DFT results

Within r2SCAN ΔSCF, a Ga atom (neighbours O at 1.81, 1.82 and 1.88 Å; H at 1.66 Å; nearest metal Ga at 3.01 Å; 1.66 Å from the defect) at an O vacancy holding two H (charge +2; as one H on metal and a hydroxyl; the missing O was bonded to 2 In and 1 Ga; nearest metals Ga at 1.9 Å, In at 2.3 Å, In at 2.3 Å, Ga at 3.6 Å and In at 3.7 Å) in In-Ga-O in the amorphous phase (In:Ga at. ratio 1:1) (remark: not checked against measurements; a learned potential made the glass; without the cell's charged background, about 0.2 eV higher per unit of positive charge) is found to have a ΔEB(Ga 2p) with respect to the pristine-film Ga average of 0.23 eV. Within LAK ΔSCF on r2SCAN geometries, a Ga atom (neighbours O at 1.81, 1.81, 1.85 and 1.94 Å; nearest metal Zn at 3.02 Å; 2.34 Å from the defect) at interstitial H (charge +1; as a hydroxyl; nearest metals Ga at 2.3 Å, Zn at 2.6 Å, In at 2.6 Å, Zn at 3.1 Å and Zn at 3.4 Å) in amorphous InGaZnO4 of low density (5.24 g/cm³) (remark: not checked against measurements; a learned potential made the glass; without the cell's charged background, about 0.2 eV higher per unit of positive charge) is found to have a ΔEB(Ga 2p) with respect to the pristine-film Ga average of -0.01 eV. A Ga atom (neighbours O at 1.87, 1.87 and 1.92 Å; H at 1.56 Å; nearest metal Ga at 2.85 Å; 1.56 Å from the defect) at an O vacancy holding one H (charge -1; as H on metal; the missing O was bonded to 3 Ga; nearest metals Ga at 1.5 Å, Ga at 1.7 Å, Ga at 2.2 Å, Ga at 2.9 Å and Ga at 3.4 Å) in non-crystalline Ga2O3 was studied in LAK ΔSCF on r2SCAN geometries (remark: not checked against measurements; a learned potential made the glass; metals trap two of the electrons, and in HSE06 such forms are almost never as stable as charge +1; includes a lasting rearrangement of the glass; without the cell's charged background, about 0.2 eV higher per unit of positive charge), where its ΔEB(Ga 2p) with respect to the pristine-film Ga average equals -0.39 eV. A Ga atom (neighbours O at 1.82, 1.83, 1.85 and 1.96 Å; nearest metal Zn at 2.89 Å; 2.39 Å from the defect) at interstitial H (charge +1; as a hydroxyl; nearest metals Ga at 2.4 Å, Ga at 2.4 Å, In at 2.9 Å, In at 3.1 Å and Ga at 3.1 Å) in a-InGaZnO (In:Ga:Zn = 2:2:1) was studied in LAK ΔSCF on r2SCAN geometries (remark: not checked against measurements; a learned potential made the glass; without the cell's charged background, about 0.2 eV higher per unit of positive charge), where its ΔEB(Ga 2p) with respect to the pristine-film Ga average equals 0.09 eV. A Ga atom (neighbours O at 1.81, 1.86 and 1.92 Å; H at 1.55 Å; nearest metal Zn at 2.99 Å; 1.55 Å from the defect) at an O vacancy holding one H (charge -1; as H on metal; the missing O was bonded to 3 In and 1 Ga; nearest metals Ga at 2.3 Å, In at 2.3 Å, In at 2.4 Å, In at 2.5 Å and Zn at 3.1 Å) in a-InGaZnO (In:Ga:Zn = 1:2:1) was studied in HSE06 ΔSCF on r2SCAN geometries (remark: not checked against measurements; a learned potential made the glass; it may ionize in a larger cell; metals trap two of the electrons, and in HSE06 such forms are almost never as stable as charge +1; includes a lasting rearrangement of the glass; without the cell's charged background, about 0.2 eV higher per unit of positive charge), where its ΔEB(Ga 2p) with respect to the pristine-film Ga average equals -0.13 eV. Within HSE06 ΔSCF on r2SCAN geometries, a Ga atom (neighbours O at 1.81, 1.84 and 1.85 Å; H at 1.58 Å; nearest metal In at 3.01 Å; 1.58 Å from the defect) at an O vacancy holding two H (charge +2; as one H on metal and a hydroxyl; the missing O was bonded to 1 In and 2 Ga; nearest metals Ga at 1.7 Å, Ga at 2.2 Å, In at 2.4 Å, In at 3.2 Å and Ga at 3.4 Å) in amorphous In-Ga oxide (In:Ga = 3:1) (remark: not checked against measurements; a learned potential made the glass; includes a lasting rearrangement of the glass; without the cell's charged background, about 0.2 eV higher per unit of positive charge) is found to have a ΔEB(Ga 2p) with respect to the pristine-film Ga average of 0.21 eV.